Simulation summary

GGA-PBEsol gives the (100) surface of Zr2Co2Al (space group P4/mbm) (13.7 Å film) a density of states N(E) averaged over approximately E_F ± 0.2 eV of 0.877 states/eV per atom.